First-principles data

| Formula | Symmetry | System | Method | Remark | Integrated spin magnetization in the atom's Voronoi volume [electrons] |
|---|---|---|---|---|---|
| elemental silicon (Si) | - | vacancy, charge -1, spin 1/2, about C2v symmetry, nucleus: Si with 4 Si at 2.36 to 2.38 Å, 4.05 Å from the atom with the most spin, mean of 2 alike | DD-PBE0 on HSE06 geometries | not the lowest state that a search found; the ground state is unsure | 0.031 |
| monoclinic hafnium(IV) oxide | - | cobalt interstitial defect, charge +2, spin 1/2, about Ci symmetry, nucleus: Hf with 7 O at 2.05 to 2.23 Å and 1 Co at 2.53 Å, 2.53 Å from the atom with the most spin, mean of 2 alike | PBEsol on HSE06 geometries | - | -0.006 |
| α-quartz SiO2 | P3221 | vacancy of Si, charge -3, spin 1/2, about C1 symmetry, nucleus: Si with 4 O at 1.61 to 1.64 Å, 1.61 Å from the atom with the most spin | DD-PBE0 on HSE06 geometries | HSE06, which gave the structure, may spread the hole too far | 0.001 |
| 4H-carborundum | P6_3mc | complex of a fluorine interstitial defect and a fluorine interstitial defect, 4H polytype, charge -1, spin 1/2, about Cs symmetry, nucleus: Si with 4 C at 1.85 to 1.89 Å, 4.41 Å from the atom with the most spin | r²SCAN on HSE06 geometries | this charge is never the stable one | 0.006 |